Computed values

Task: estimate the DFT-r2SCAN result for Mg in the symmetric tilt Σ3(112)/[1-10] GB of fcc Ir (substituting on the most open Ir site, one solute atom per 0.72 nm²) (remark: this method missed its lab check).
Answer: segregation energy from a substitutional site in bulk Ir (negative if bound) -0.07 eV